revPBE gives the (0 1 0) face of Al3PAs2 (Cc) (11.9 Å slab) an electron affinity (EA) of 4.3 eV.
PBE+rVV10L gives the (0 1 0) face of PtNiGe2 (P2_1/m) (3.6 Å slab) a density of states N(E) averaged over approximately EF ± 0.2 eV of 0.499 states/eV per atom.